First-principles data

When Rb2ScSe3 in Cmcm is calculated with r²SCAN+rVV10, the electric field gradient V_zz at Rb is 2.24 ×10²¹ V/m², the η of the EFG at Rb is 0.37, the Rb quadrupolar coupling magnitude is 7.23 MHz, the highest Rb NQR frequency is 3.70 MHz, the electric field gradient V_zz at Sc is 2.05 ×10²¹ V/m² and the η of the EFG at Sc is 0.20.